Formula  Case  Method  Remark  E_rel of the initial state (ref. charge-neutral passivated site alone and free NH3) [eV]  Relative energy of the transition structure (zero: neutral passivated defect alone + gaseous NH3) [eV]  Final-state energy relative to the isolated neutral passivated site and gas-phase NH3 [eV]
near-interface Si dangling bond backed by three Si, HfO2 on Si(001)  0.6 Å into the Si from interface 1, the upper (001) face of Si against HfO2, total charge 0, reaction: Si-H + NH3 → Si-NH2 + H2  r²SCAN+rVV10  one path at one site in one model; the bonds that change differ from those named; not checked against measurements  0.41  0.75  0.22
a Si dangling bond (backed by three N) near the interface of Si3N4 on the polar faces of Al0.25Ga0.75N  1.0 Å into the amorphous Si3N4 from interface 2, the N face, (000-1), of Al0.25Ga0.75N against Si3N4, total charge 0, reaction: Si-H + NH3 → Si-NH2 + H2  RPBE  one path at one site in one model; not checked against measurements  1.19  3.00  1.82